Computed values

DFT (PBEsol) gives the band of the bend of OH bonded to two Hf (the highest in wavenumber of 5 such; 3 modes per cell) at the reacting site before the step O-H* + HfCl4 → O-HfCl3* + HCl on hydroxylated m-HfO2(001) with 7.6 bridging OH/nm² (lateral cell size 1.1 nm²) (remark: not checked against measurements) an infrared intensity (per cell, field normal to the surface) of 2.1 km/mol. DFT (PBEsol) predicts that the band of the symmetric B-H stretch of BH2 bonded to Si and Sn (one mode per cell) at the reacting site after the step BH3(g) → BH2* + H* (at the two atoms of one dimer (bare Si and bare Sn)) on clean Si(001)-2×1 (2.4 nm² cell) (remark: not checked against measurements; the product may have lower forms) has an infrared intensity (per cell, field normal to the surface) of 12 km/mol. r2SCAN+rVV10 gives the band of the symmetric W-F stretch of F bonded to W (one mode per cell) at the reacting site after the step O-SiMe3* + WF6 → O-WF5* + SiMe3F (earlier: SiMe3(NMe2) binds at O-H and loses NMe2 as HNMe2) on α-cristobalite SiO2(101) with a single-silanol density of 4.9 nm⁻² (lateral cell size 1.6 nm²) (remark: not checked against measurements; the product may have lower forms; less sure, as it couples to atoms that were held) an infrared intensity (per cell, field normal to the surface) of 70 km/mol. DFT (PBEsol) predicts that the band of the C-H stretch of CH bonded to two C and Ir (the higher in wavenumber of 2 such; 4 modes per cell) at the reacting site after the step RuCp2 → Ru(C5H5)* + C5H5* on clean Ir(111) (lateral cell size 1.0 nm²) (remark: not checked against measurements; the product may have lower forms) has an infrared intensity (per cell, field normal to the surface) of 1.4 km/mol. DFT (PBEsol) predicts that the band of the antisymmetric stretch of H bonded to B and Ge (one mode per cell) at the reacting site after the step B2H6(g) → BH3* + BH3(g) (at two bonded surface atoms (bare Ge and bare Ge)) on Ge(110) surface with all other sites capped by H (lateral cell size 1.4 nm²) (remark: not checked against measurements; the product may have lower forms) has an infrared intensity (per cell, field normal to the surface) of 13 km/mol. DFT (PBEsol) gives the band of the antisymmetric Si-O stretch of O bonded to C and Si (mixed with the skeletal bend at Si bonded to C, N and two O; one mode per cell) at the reacting site after the step N-H* + Si(nPr)(OMe)3 → N-Si(nPr)(OMe)2* + MeOH on NH2/NH-terminated β-Si3N4(0001) (6.0 NH2 nm⁻², 6.0 NH nm⁻²) (lateral cell size 1.5 nm²) (remark: not checked against measurements; the product may have lower forms; rough, from few k-points) an infrared intensity (per cell, summed over both in-plane directions) of 220 km/mol. r2SCAN+rVV10 gives the band of the bend of OH bonded to In and Zn (mixed with the Ga-O stretch of O bonded to Ga and Si; the lower in wavenumber of 2 such; one mode per cell) at the reacting site after the step O-H* + O-SiH2(NHtBu)* → (O)2SiH2* + tBuNH2 (earlier: SiH2(NHtBu)2 binds at O-H and loses NHtBu as tBuNH2) on amorphous InGaZnO4 with 6.9 OH per nm² (1.2 nm² cell) (remark: not checked against measurements; one small patch, and a learned potential made the glass; the product may have lower forms; less sure, as it couples to atoms that were held) an infrared intensity (per cell, field normal to the surface) of 18 km/mol. DFT (PBEsol) predicts that the band of the bend of CH bonded to two C and Rh (the 5th highest in wavenumber of 6 such; 2 modes per cell) at the reacting site before the step C5H5* + H* → CpH (earlier: CpH dissociates at a bond to H) on clean Rh(111) (lateral cell size 1.0 nm²) (remark: not checked against measurements) has an infrared intensity (per cell, field normal to the surface) of 0.1 km/mol. rev-vdW-DF2 gives the band of the Ga-Cl stretch of Cl bonded to Ga (3 modes per cell) on GaN(0001), with three Cl for every four top Ga atoms (lateral cell size 1.0 nm²) (remark: not checked against measurements; the slab has an unscreened polarization field; less sure, as it couples to atoms that were held) an infrared intensity (per cell, field normal to the surface) of 39 km/mol. r2SCAN+rVV10 gives the band of the Cu-O stretch of O bonded to three Cu and Hf (mixed with the antisymmetric Hf-O stretch of O bonded to three Cu and Hf; the lower in wavenumber of 2 such; one mode per cell) at the reacting site after the step HfCl4 → HfCl3* + Cl* on bare Cu2O(111) (1.2 nm² cell) (remark: not checked against measurements; another termination may be more stable; the product may have lower forms) an infrared intensity (per cell, field normal to the surface) of 0.0 km/mol. DFT (PBEsol) gives the band of the umbrella of CH3 bonded to In (2 modes per cell) at the reacting site after the step InMe3 → InMe2* + Me* on Ru(0001) with a (2×2) O adlayer at quarter-monolayer coverage in hcp hollows (lateral cell size 1.0 nm²) (remark: not checked against measurements; another conformer than in r2SCAN+rVV10; the product may have lower forms) an infrared intensity (per cell, field normal to the surface) of 0.3 km/mol. DFT (PBEsol) gives the band of the rock of NH2 bonded to two Mo (one mode per cell) at the reacting site before the step NH2* → NH* + H* (earlier: NH2 is adsorbed alone) on clean Mo(110) (lateral cell size 1.1 nm²) (remark: not checked against measurements) an infrared intensity (per cell, field normal to the surface) of 0.0 km/mol.